First-principles data

mBEEF predicts that YCdAsSe (space group R3m) has a cell volume per atom of 32.0 A^3/atom.
MACE-MPA-0 (machine-learned potential) predicts that SnPbCaSrO6 (space group Pc) has a cell volume per atom of 14.0 A^3/atom.
r²SCAN gives ordered Cd0.5Hg0.5S (space group Pmc21) a cell volume per atom of 25.7 A^3/atom.
r²SCAN+D4 gives CuKCs4O2Te (space group P4/mmm) (remark: doubtful) a direction-averaged optical dielectric constant of 3.445 and a n∞ (orientational average) of 1.856.